Calculated properties

With r2SCAN, we obtain for Bi$_2$Pt$_3$Na$_4$ [P$\bar{6}$2m, no. 189] a net magnetization of 0.00 μB per atom.

Calculations on AlZn$_2$CuS$_4$ [I$\bar{4}$2m, no. 121] with r2SCAN yield a ρ of 3.83 g/cc, an E$_{hull}$ (compound itself excluded from the hull) of 1 meV per atom and a cohesive energy of the solid of 3.76 eV per atom.